First-principles data

With DFT-PBE, we obtain for 51R-SiC (+1.6% biaxial strain in the (0001) plane, other dimensions held) an energy relative to the unstrained cell of 9.409 meV/atom and a mean in-plane stress, positive in tension of 8.759 GPa. Calculations on HgZnSTe [R3m] (+1% uniaxial strain along [11-20]) with DFT-PBE yield an energy relative to the unstrained cell of 0.184 meV/atom and a uniaxial stress, positive in tension of 0.298 GPa. With MACE-MPA-0 (machine-learned potential), we obtain for MnCoPtNi [Imma] (-3% biaxial strain in the (001) plane) an energy relative to the unstrained cell of 32.89 meV/atom and a mean in-plane stress, positive in tension of -13.98 GPa. Calculations on ordered Sc₀.₅Ga₀.₅N [No. 8] (-2.25% biaxial strain in the (001) plane, other dimensions held) with PET-OMat-S (machine-learned potential) yield an energy relative to the unstrained cell of 13.73 meV/atom and a mean in-plane stress, positive in tension of -7.764 GPa. Calculations on InGa₃B₄O₁₂ [No. 155] (-2.4% biaxial strain in the (0001) plane, other dimensions held) with MACE-MPA-0+D3(BJ) (machine-learned potential) yield an energy relative to the unstrained cell of 20.33 meV/atom and a mean in-plane stress, positive in tension of -14.95 GPa. With GFN1-xTB (tight binding), we obtain for Ga₃NO₃ [No. 176] (+0.5% biaxial strain in the (0001) plane) an energy relative to the unstrained cell of 0.421 meV/atom and a mean in-plane stress, positive in tension of 0.939 GPa. With DFT (LDA), we obtain for a free-standing 2D crystal of MoS₂ (+0.8% uniaxial strain in its plane, at right angles to a shortest lattice vector) an energy relative to the unstrained cell of 0.800 meV/atom and a uniaxial stress, positive in tension of 1.103 N/m. With MACE-MPA-0 (machine-learned potential), we obtain for GdAgS₂ [No. 160] (-3.6% biaxial strain in the (0001) plane) an energy relative to the unstrained cell of 20.02 meV/atom and a mean in-plane stress, positive in tension of -3.506 GPa. With DFT (LDA), we obtain for a free-standing 2D crystal of SnGeBi₄Te₈ (+2% uniaxial strain in its plane, at right angles to a shortest lattice vector) an energy relative to the unstrained cell of 2.288 meV/atom and a uniaxial stress, positive in tension of 1.604 N/m. Calculations on cubic ThO₂ (+1% biaxial strain in the (001) plane) with DFT-r2SCAN yield an energy relative to the unstrained cell of 3.759 meV/atom and a mean in-plane stress, positive in tension of 4.074 GPa. Calculations on Si2N2O [Cmc21] (+3.6% biaxial strain in the (010) plane, other dimensions held) with PBE+D4 yield an energy relative to the unstrained cell of 32.27 meV/atom and a mean in-plane stress, positive in tension of 12.03 GPa. With DFT-PBEsol, we obtain for 3R-CuInO₂ (+0.8% biaxial strain in the (11-20) plane) an energy relative to the unstrained cell of 1.392 meV/atom and a mean in-plane stress, positive in tension of 2.135 GPa. With vdW-DF-cx, we obtain for Zn₄SSe₂Te [No. 25] (+2% uniaxial strain along [100], other dimensions held) an energy relative to the unstrained cell of 2.931 meV/atom and a uniaxial stress, positive in tension of 2.025 GPa. With PET-MAD-S 1.6 (machine-learned potential), we obtain for Nb2CN [Cmmm] (+2.25% shear strain between [010] and [001]) an energy relative to the unstrained cell of 0.324 meV/atom and a shear stress of 1.032 GPa. Calculations on MgZnO2 [P4/mmm] (-1.5% biaxial strain in the (001) plane) with LDA+U yield an energy relative to the unstrained cell of 5.001 meV/atom and a mean in-plane stress, positive in tension of -5.600 GPa. With DFT-PBEsol, we obtain for a free-standing 2D crystal of Hf₂TiS₆ (+0.5% biaxial strain in its plane) an energy relative to the unstrained cell of 0.373 meV/atom and a mean in-plane stress, positive in tension of 0.486 N/m.